crystal, symmetry, case, functional, remark, result
fct PtCo, -, "Cr incorporated on the Pt sublattice, 12.5% Cr doping", PBEsol+DMFT, -, largest local d moment surviving at long times in the paramagnet 2.699 Bohr magnetons; instantaneous d-shell moment (maximum over sites) 3.249 Bohr magnetons
CsSnTe2S, P-1, "K substituting for Cs, 25% K", TASK, -, computed maximum gap around the Fermi energy 1.532 eV; computed E_gap (HOMO-LUMO) 1.532 eV
Ti6O7, C2/m, -, AM05+U, -, density of states within about 0.4 eV of the Fermi energy 0.360 states/eV per atom
RbGaPH, P3m1, "(11-20) surface, 7.9 Å film", HSE, -, ionization potential (IP) 3.9 eV
Pd3VTe8, C2/m, -, r²SCAN, not the ground state, unit cell dimension a 11.00 Å; length of lattice vector b 8.093 Å; lattice parameter c 8.862 Å
InRbSbH, R3m, -, r²SCAN, -, volume 31 Å^3/atom
Ga6Ge5, R-3c, "Pb incorporated on the Ga sublattice, 1-in-36 replacement", GGA-PBEsol, doubtful, energy of substitution 1.0 eV
Pt2ScSi, Cmcm, "(010) surface plane, 14.6 Å slab", r2SCAN-L, -, density of states within about 0.2 eV of the Fermi energy 0.296 states/eV per atom
Al2Ni2Co, -, "slab model of the (001) surface, film thickness ~7 Å, plane indexed on the ordered lattice, Pt replacing the outermost Ni atoms", TASK, -, work function 5.0 eV
Ta3Ru, Fm-3m, "neutral Ta-on-Ru antisite, 32-atom cell", HSE, -, density of states within about 0.4 eV of the Fermi energy 0.557 states/eV per atom
SnCd4Se5, I4/mmm, "(100) surface plane, 8.0 Å slab", r2SCAN+rVV10, -, ionization potential (IP) 5.5 eV
ordered Sn0.5Ge0.5Te, Fdd2, "(100) surface plane, 19.4 Å slab", r²SCAN, -, ionization potential (IP) 4.6 eV
HgCdBeS3, P3m1, "neutral S on the Hg site, periodic cell with 24 atoms", r2SCAN+SOC, -, cell spin magnetic moment 1.991 Bohr magnetons; largest local magnetic moment (spin contribution) 0.635 Bohr magnetons; highest atom-resolved orbital moment mL in absolute value 0.003 Bohr magnetons
VNbGe2Sb2, P4mm, "Zr incorporated on the Nb sublattice, 1-in-4 replacement", PET-MAD-S 1.6 (machine-learned potential), -, energy of substitution -0.7 eV
Al2SrO4, Ama2, "N incorporated on the O sublattice (site 1 of 3), 12.5% N doping", HSE, -, unit cell dimension a 8.550 Å; length of lattice vector b 8.929 Å; lattice parameter c 5.211 Å; average of the 2 shortest interatomic distances from the doping site 1.848 Å; volumetric strain based on volume per atom 2.724 %
VHgO3, P-1, "isolated sheet, 1-layer", r2SCAN+D3(BJ), -, mean distance to the closest neighbouring atom 1.772 Å; height difference Δz between the highest and lowest atoms 4.833 Å; unit cell dimension a 3.613 Å; length of lattice vector b 9.041 Å